DFT results

crystal; system; functional; remark; result
amorphous Al3O3N; reaction Al-O + H2 → Al-H + H-O of one molecule with one Al-O bond, at one 1.79 Å bond picked as typical, with the attacked Al bonded to 2 O and 2 N, and the leaving O to 3 Al at angles of 119° and 139° to the bond; r2SCAN on r2SCAN+rVV10 geometries; "the same calculation in r2SCAN+rVV10 missed its lab check on reaction energies; a learned potential made the glass; other bonds change too; the search is unsure in glasses with a metal; the attacked bond doesn't fully break"; product-state energy with the free molecule plus empty glass as the zero of energy (negative = more stable) 2.35 eV
elementary step *HfNCl → *HfCl + *N on the Hf/N-terminated (100) facet of HfN; -; r2SCAN+rVV10//rev-vdW-DF2; this method puts whole depositions too far uphill; ΔrE for separately adsorbed species 2.80 eV
reaction of adsorbed AlI2 with adsorbed CuCl to form adsorbed AlClI2 and an adsorbed copper atom on Al/Cu-terminated η2-CuAl(001), with cell axes ordered b < c < a; -; rev-vdW-DF2; this method puts whole depositions too far uphill; ΔrE for separately adsorbed species 0.15 eV
the reaction HF* → F* + H* on Al-terminated Ni2Al3(10-11); -; RPBE//rev-vdW-DF2; not checked against measurements; ΔrE for separately adsorbed species -2.09 eV
reaction HCOOH* → HCO* + OH* on Ir(211) precovered with 1.6 (MeCp) per nm²; supercell area of 1.82 nm²; r2SCAN+rVV10//rev-vdW-DF2; not checked against measurements; ΔrE for separately adsorbed species -0.99 eV
NH3* + I* → NH2* + HI* on Al/Cu-terminated θ-CuAl2(101); -; rev-vdW-DF2; not checked against measurements; ΔrE for separately adsorbed species 1.35 eV
CHCHCCO* dissociation into CHCHC* and CO* on Rh(100); -; r2SCAN+rVV10//rev-vdW-DF2; not checked against measurements; ΔrE for separately adsorbed species -0.66 eV
reaction Si2H6* → SiH3SiH2* + H* on Si-terminated PtSi(011) (axes b < a < c) precovered with 6.3 Cl per nm²; supercell area of 1.58 nm²; rev-vdW-DF2; "not checked against measurements; the surface itself rearranges"; ΔrE for separately adsorbed species 0.15 eV
glassy HfSiO4; reaction Si-O + NH3 → Si-NH2 + H-O of one molecule with one Si-O bond, site selected as typical, Si–O distance 1.62 Å, first shell of 4 O for the attacked Si and 2 Si for the leaving O, Si–O–Si = 133°; rev-vdW-DF2 on r2SCAN+rVV10 geometries; "the same calculation in r2SCAN+rVV10 missed its lab check on reaction energies; a learned potential made the glass; other bonds change too; the search is unsure in glasses with a metal; the search may have missed a lower form"; product-state energy with the free molecule plus empty glass as the zero of energy (negative = more stable) -0.50 eV
surface reaction Ru(CH3)Cl3(ads) + H(ads) → RuCl3(ads) + CH4(ads) on Al/Ru-terminated RuAl(110); -; r2SCAN+rVV10//rev-vdW-DF2; "this method puts whole depositions too far uphill; the slab's lower magnetic state isn't used"; ΔrE for separately adsorbed species 0.78 eV
dissociation step *CH3CCH → *CH3C + *CH on the (110) facet of CoSi2 terminated by both Co and Si; -; r2SCAN+rVV10//rev-vdW-DF2; not checked against measurements; ΔrE for separately adsorbed species 0.18 eV
the reaction Al(CH3)3* → Al(CH3)2* + CH3* on Al/Sc-terminated Al3Sc(111) precovered with 2.5 acac per nm²; 2.03 nm² cell, acac: acetylacetonate; RPBE//rev-vdW-DF2; "this method puts whole depositions too far uphill; the layer rearranges into a higher form than its reference, and a lower one may exist"; ΔrE for separately adsorbed species -0.76 eV
the reaction AlCl* → Al* + Cl* on Al-terminated D023-ZrAl3(110); -; rev-vdW-DF2; this method puts whole depositions too far uphill; ΔrE for separately adsorbed species -0.34 eV
reaction HMe-amd* → Me-amd* + H* on Co(0001); HMe-amd: N,N'-dimethylacetamidine, Me-amd: N,N'-dimethylacetamidinate; rev-vdW-DF2; not checked against measurements; ΔrE for separately adsorbed species -0.41 eV
CH3OH* dissociation into CH3* and OH* on Ru(10-15) with 5.9 preadsorbed C2H5 per nm²; supercell area of 1.35 nm²; RPBE//rev-vdW-DF2; "not checked against measurements; the layer rearranges into a higher form than its reference, and a lower one may exist; the layer rearranges into a lower form than its reference; the layer has a lower arrangement that the search missed; the search may have missed a lower arrangement of the layer"; ΔrE for separately adsorbed species 0.02 eV
otherwise adsorbate-free InAs(110) surface; reaction H* + H* → H2(g) (recombinative desorption) at two top atoms that face each other across a trough (In-H and As-H), 1.57 nm² supercell; r2SCAN+rVV10; not checked against measurements; "net reaction energy to the desorbed, separated products -0.40 eV; energy of reaction to the adsorbed products (desorption not included) -0.48 eV; energy needed to release the adsorbed product into the gas phase 0.08 eV"
bimolecular surface reaction of WF6 and SiH3 adsorbates to WF5 and SiH3F adsorbates on the (110) face of tungsten; -; optB88-vdW//rev-vdW-DF2; "this method puts whole depositions too far uphill; an adsorbed state has a lower form, perhaps behind a barrier"; ΔrE for separately adsorbed species -2.11 eV
dissociation step *SiI2OCH(CH3)2 → *CH3CH(CH3)O + *SiI2 on the (0001) facet of Ti5Si3 terminated by both Si and Ti; -; RPBE//rev-vdW-DF2; "not checked against measurements; the program warned about an electronic state"; ΔrE for separately adsorbed species -0.90 eV
the reaction H2O* + I* → HI* + OH* on Ni/Si-terminated NiSi(010) (axes b < a < c); -; rev-vdW-DF2; not checked against measurements; ΔrE for separately adsorbed species 0.55 eV
Si3H8* → SiH3SiHSiH3* + H* step on Si-terminated TaSi2(10-12) at a N(CH3)2 precoverage of 3.9 nm⁻²; supercell area of 1.53 nm²; rev-vdW-DF2; "not checked against measurements; an adsorbed state may be short-lived; it may split as it lands; the surface itself rearranges; the layer rearranges into a higher form than its reference, and a lower one may exist"; ΔrE for separately adsorbed species -0.63 eV
NH2NH* dissociation into NH2* and NH* on Ni(111); -; optB88-vdW//rev-vdW-DF2; not checked against measurements; ΔrE for separately adsorbed species -1.31 eV
amorphous SiO2 with one OH group to six Si (modelled as Si36O75H6); reaction Si-O + HBr → Si-Br + H-O of one molecule with one Si-O bond, at one 1.59 Å bond picked as typical, with the attacked Si bonded to 4 O, and the leaving O to 2 Si at an angle of 172° to the bond; r2SCAN+rVV10; "this method missed its lab check on reaction energies; the glass is a bond-switching model; the attacked bond doesn't fully break"; product-state energy with the free molecule plus empty glass as the zero of energy (negative = more stable) 1.27 eV
bare amorphous HfO2; "etch step *HfBr + HBr(g) → *HfBr-Br + H (on 1 O) (HBr splitting its H-Br bond; once the site has reacted with 1 HBr), 1.19 nm² cell"; r2SCAN+rVV10; "not checked against measurements; one patch of a glass that a learned potential made; the product is barely a minimum"; reaction energy from the separated reactants to the product 0.04 eV
the reaction SiF3I* → SiF3* + I* on Si-terminated HfSi(210) (axes b < c < a); -; r2SCAN+rVV10//rev-vdW-DF2; not checked against measurements; ΔrE for separately adsorbed species -1.43 eV